Computed values

formula	space group	system	theory	remark	result
Al	Fm-3m	Ga on Al's site	r2SCAN meta-GGA	-	defect relaxation volume (216-site supercell) 0.9 Å³; nearest defect atom–Al distance 2.83 angstrom
reaction Ni(iPr-amd)* → Ni* + iPr-amd* on Al/Ni-terminated NiAl(110)	-	iPr-amd: N,N'-diisopropylacetamidinate	RPBE//rev-vdW-DF2	-	forward barrier E_a,fwd, referenced to the adsorbed reactant 1.34 eV
alpha-aluminum(III) oxide	R-3c	P-for-Al substitution (P_Al), spin-polarized, total moment 0 μB at charge state -2 and 1 μB at charge state -3	r2SCAN meta-GGA	one charge is never the lowest (negative U); such energies were too low in their lab check	vertical photoionisation energy for electron release from charge state -3 2.79 eV; vertical emission energy for radiative hole capture at charge state -3 4.36 eV
gas-phase reaction [BFCl2]2 → 2 BFCl2	-	-	ωB97M-V//PBE0-D3(BJ) in PySCF	not checked against measurements; the dimer is a loose pair	Δ_dissH(298 K) 6.9 kJ/mol
cubic yttrium sesquioxide	Ia-3	N-for-O substitution (N_O), charge +3, spin 1, about C1 symmetry, nucleus: O with 4 Y at 2.24 to 2.35 Å, 2.94 Å from the atom with the most spin	DD-PBE0 on HSE06 geometries	this charge is never the stable one	isotropic ¹⁷O HFCC -1.02 MHz; ¹⁷O axial hyperfine parameter b with A∥ = a + 2b -1.26 MHz; oxygen-17 quadrupole coupling constant (QCC) -0.81 MHz; net spin within the atom's Voronoi cell 0.011 electrons
gaseous ReH3⁺	-	quartet, cation of: rhenium trihydride	B2GP-PLYP-D3(BJ)//ωB97X-D3(BJ)	-	relative electronic energy of the sextet (quartet = 0) 0.15 eV
Si0.5Ge0.5(100)-(2×1) with the dangling bond of each dimer atom saturated by one H	-	reaction Ge-H* + BCl3 → Ge-Cl* + BHCl2, supercell area of 1.22 nm²	r²SCAN+rVV10	this method missed its lab check on barriers; one random arrangement of the alloy	activation barrier from the adsorbed state 0.50 eV; transition-state energy relative to the separated reactants 0.21 eV
Co(acac)3 adsorbed on Co/Si-terminated CoSi(100) precovered with 15.4 Si per nm²	-	1.56 nm² cell, acac: acetylacetonate	optB88-vdW//rev-vdW-DF2	the same calculation in rev-vdW-DF2 missed its lab check on clean surfaces; the surface itself rearranges; the layer is metastable	E_ads (negative if bound) -1.23 eV; adsorption energy relative to that on the clean surface (positive = destabilized) 1.08 eV
amorphous 4:2:3 indium-gallium-zinc oxide	-	Zn atom (bonded to 5 O; 2.57 Å from the defect) at an O vacancy holding two H (charge +2; as one H on metal and a hydroxyl; the missing O was bonded to 2 In and 2 Ga; nearest metals Ga at 1.8 Å, Ga at 2.2 Å, In at 2.4 Å, In at 2.5 Å and Zn at 3.5 Å)	r2SCAN meta-GGA	such values missed their lab check; a learned potential made the glass	QCC C_Q for Zn-67 22.1 MHz; η_Q 0.44
gas-phase formation of CoHCl and BH2Cl from CoCl2 and BH3 via ligand exchange	-	-	CCSD(T)//ωB97X-D3(BJ)	not checked against measurements	enthalpy of reaction at 298 K 59.3 kJ/mol
diamond cubic elemental silicon	-	Pt-O pair (Pt_Si–O_i), charge +1, spin 1/2, about Cs symmetry, nucleus: Pt with 4 Si at 2.33 to 2.37 Å, part of the defect and with the most spin	PBEsol on HSE06 geometries	transition-metal guests' couplings missed their lab check; probably depends on the cell's size; the orbital term is left out, and may be large	¹⁹⁵Pt dipolar hyperfine constant A_dip (A_∥ = A_iso + 2A_dip) 127 MHz
BPSG oxide with atomic ratios B/Si = 3/14 and P/Si = 2/14 (simulation cell Si28B6P4O75)	-	one triplet O2 molecule, guest in the most stable position of one cell, its centre 2.84 Å from the nearest atom of the empty glass, nearest guest–host pair O–O at 2.89 Å	PBE0-D3(BJ) on r²SCAN+rVV10 geometries	not checked against measurements; the glass is a bond-switching model; the search can miss sites where the gas takes an electron or reacts	incorporation energy relative to the isolated gas species (negative if bound) -0.17 eV
a-SiOₓ (x = 1.75, Si40O70 model)	-	one H2 molecule, guest in the most stable position of one cell, its centre 3.14 Å from the nearest atom of the empty glass, nearest guest–host pair H–O at 2.94 Å	rev-vdW-DF2 on r²SCAN+rVV10 geometries	not checked against measurements; the glass is a bond-switching model	incorporation energy relative to the isolated gas species (negative if bound) -0.15 eV
Σ11 (113)[1-10] symmetric tilt grain boundary in fcc Ir	-	22-site bicrystal, 2.7 Å wide at its narrowest, GBs every 13 Å, 450 eV basis cutoff, strained along the GB normal at 0 K with lateral lattice constants fixed, ε = 0 at the pristine bicrystal length, positive = tensile	RPBE	-	normal stress at 0% elongation 0.4 GPa; normal stress at 3% elongation 15.5 GPa; normal stress at 6% elongation 26.6 GPa; normal stress at 9% elongation 33.6 GPa
adsorbate-free W (110) facet	-	N atom (in C6H18HfN3; bonded to 2 C and Hf, and to W of the surface; one of 2 alike) of the adsorbed product of the step Hf(NMe2)4 → Hf(NMe2)3* + NMe2*, adsorbate coverage of 0.88 per nm²	r²SCAN ΔSCF on r²SCAN+rVV10 geometries	not checked against measurements; the product may have lower forms	vacuum-referenced N 1s binding-energy shift (work function of the adsorbate-free surface added) vs. N bonded to 2 C and Hf in gas-phase tetrakis(dimethylamino)hafnium 0.61 eV; initial-state contribution to the N 1s core-level shift relative to N bonded to 2 C and Hf in gas-phase Hf(NMe2)4, with the work function of the adsorbate-free surface added 2.82 eV; final-state (screening) part of the N 1s shift (relative to N bonded to 2 C and Hf in gaseous Hf(NMe2)4, after adding the adsorbate-free surface's work function) -2.21 eV
gas-phase reaction Hhfac → CF3CCC(CF3)O + H2O	-	Hhfac: hexafluoroacetylacetone (enol), hfac: hexafluoroacetylacetonate	transition-state theory on CCSD(T)//PBE0-D3(BJ) with Lindemann falloff	the same calculation in ωB97M-V missed its lab check on main-group rates	common logarithm of the gas-phase rate coefficient in s⁻¹ at 300 °C, N2 pressure 100 Pa -18.4
amorphous In-Ga mixed oxide with a molar In-to-Ga ratio of 3:1	-	In atom (bonded to 5 O; 3.73 Å from the defect) at an O vacancy holding one H (charge +1; as H on metal; the missing O was bonded to 3 In and 1 Ga; nearest metals In at 2.0 Å, In at 2.2 Å, In at 2.3 Å, Ga at 2.9 Å and In at 3.7 Å)	LAK on r²SCAN geometries	such values missed their lab check, which had only other elements; a learned potential made the glass	¹¹⁵In quadrupolar coupling constant C_Q 320 MHz
isolated Hf atom on suspended graphene with a 555-777 reconstructed double vacancy	-	-	HSE06+rVV10 on r²SCAN+rVV10 geometries	not checked against measurements; assumes that the spin changes freely	activation energy for penetration of the sheet from the site where it lands 3.84 eV
the reaction Ti(N(CH3)2)(NH2)* → Ti(HN(CH3)2)(NH)* on N/Ti-terminated TiN(100)	-	-	harmonic transition-state theory on optB88-vdW//rev-vdW-DF2	the same calculation in rev-vdW-DF2 missed its lab check on barriers	log10 k_f(200 °C) in s⁻¹ -8.8; log10 k_f(300 °C) in s⁻¹ -4.7; log10 k_f(400 °C) in s⁻¹ -1.9; log10 of the reverse rate constant in s⁻¹ at 300 °C 4.9
the reaction CH2OH* → CH2* + OH* on Ni(111)	-	-	rev-vdW-DF2	-	stretched C-O bond length in the TS geometry (bond breaking) 1.95 angstrom; magnitude of the imaginary vibrational wavenumber at the saddle point, slab kept rigid 303 1/cm; Q_ads^TS (Bader, net) -0.52 e; change in forward activation energy on including zero-point energy -0.09 eV
peroxide defect formed by hole self-trapping (charge state +2) in amorphous In-Ga-Zn-O (In:Ga:Zn = 1:2:1)	-	on atoms within a few Å of an O site at the VBM, initial O–Zn bond lengths 1.89, 1.92 and 1.94 Å	HSE06 (relaxed in HSE06)	a learned potential made the glass; not checked against measurements, and a related check on crystals missed; one site in one model; includes a lasting rearrangement of the glass	effective electron–electron correlation energy U -0.66 eV
SiO2/Si0.75Ge0.25(110) interface with the Si0.75Ge0.25 strained to Si	-	Si dangling bond (backed by three Si, a centre of the Pb family) with added F near the interface, Si0.75Ge0.25 side of interface 2, d = 0.8 Å	HISS	one site in one model; shallow levels aren't counted; a lower structure may be missing	q (E_VBM ≤ E_F ≤ E_CBM, Si0.75Ge0.25) 0.00 e
HfO2 (Pca2₁)	-	(011) film, equibiaxial strain +3%, lowest known unconstrained path from this search for polarization switching in 32 f.u.	r²SCAN+rVV10	not checked against measurements	activation barrier for ferroelectric switching 22.9 meV per formula unit
Ge(001)-(2×1) with all other surface sites capped by H	-	reaction C2H4(g) → C2H4* (addition to dangling bonds; one C atom bonds to each site) at the two atoms of one dimer (bare Ge and bare Ge), surface supercell of 2.56 nm²	HSE06-D3(BJ)//r²SCAN+rVV10 with a ωB97M-V cluster correction	r2SCAN+rVV10 missed its lab check on barriers	activation energy from the adsorbed state 0.51 eV; transition-state energy relative to the separated reactants -0.16 eV; barrier for the reverse reaction 1.36 eV